crystal; system; theory; remark; binding energy E_b of the carbon 1s level with respect to the vacuum level of the surface without adsorbates (calibrated to one measured line) [eV]
α-cristobalite SiO2(101) with 4.9 single silanols per nm²; "C atom (in a molecule with no bond to the surface; bonded to 2 O and C) of intact adsorbed CF3COOH, coverage 0.61 per nm²"; PBEsol ΔSCF on r2SCAN+rVV10 geometries; "its lab check passed, but had no case like this; less sure, as electrons probably drifted into a level that the hole pulls down"; 295.64